Computed values

Compound; Space group; Case; Method; Remark; Result; expt.
tetragonal TiSi2C3; I-4m2; point defect C_{Si}^{0}, simulation box of 54 atoms; HSE03; -; "calculated largest eigenvalue gap in the neighborhood of the Fermi level 1.397 eV; calculated energy gap between occupied and unoccupied states 1.397 eV"; -
delafossite InAgO2; R-3m; point defect F_{i}^{0}, simulation box of 28 atoms; PBE+D3(BJ); doubtful: the moment doesn't fit the electron count, so bands are partly filled on this k-mesh; "total magnetic moment per cell 0.880 Bohr magnetons; maximum spin magnetic moment on a single atom 0.112 Bohr magnetons"; -
natisite-type TiLi2GeO5; -; -; DFT (PBEsol); -; volume 10.7 A^3/atom; -
orthorhombic FeNi; Pmma; (001) surface plane, 8.6 Å thin film; DFT (r2SCAN); -; net spin moment 1.87 μB/atom; -
SnGe2SeTe2; Cm; (010) surface, 6.3 Å film; HSE06@PBE; -; calculated smallest direct gap 1.374 eV; -
trigonal PtSeTe; P3m1; (11-20) surface plane, 3.9 Å thin film; DFT (r2SCAN); -; E_vac − E_CBM 4.00 eV; -
monoclinic Be2Na2O3; P21/c; point defect Hg_{Na}, 1/8 substitution; DFT (r2SCAN); -; "a 4.959 Å; cell length b 5.256 Å; unit-cell edge length c 5.388 Å; average of the 4 shortest interatomic distances from the doping site 2.447 Å; volume change per atom 3.738 %"; -
InZr2C MAX phase; P63/mmc; (11-20) surface plane, 5.0 Å thin film; r²SCAN+rVV10; -; density of states within about 0.2 eV of the Fermi energy 0.668 states/eV per atom; -
monoclinic TiHfO4; C2; (100) surface plane, 9.7 Å thin film; HSEsol; -; calculated VBM–CBM gap 4.59 eV; TiHfO4 (orthorhombic, Pbcn): optical gap 3.42 eV (nanostructure, nanocrystalline sputtered film, allowed indirect transition, optical transmission)
monoclinic Mo2W5; C2/m; (110) surface plane, 8.6 Å thin film; DFT (PBEsol); -; workfunction 4.62 eV; -
calcite-type FeBO3; R-3c; -; DFT (r2SCAN); not the ground state; "a 4.645 Å; unit-cell edge length c 14.48 Å"; a = 4.626, c = 14.496 Å (calcite structure)
trigonal Zn2Ca2S3Se; P3m1; (11-20) surface plane, 10.4 Å thin film; DFT (r2SCAN); doubtful: it includes the strain energy of another functional's geometry; surface energy σ 0.34 J/m^2; -